Calculated properties

Si_P in gallium phosphide (charge 0, spin 1/2, about Cs symmetry, nucleus: Si with 4 Ga at 2.36 to 2.45 Å, part of the defect and with the most spin) was studied in HSE06 (remark: probably depends on the cell's size; sensitive to the k-mesh; the isotropic part lacks core polarization), where its ²⁹Si a_iso equals -1.08 MHz and its A_dip(²⁹Si) (A∥ = A_iso + 2A_dip) equals -29.9 MHz.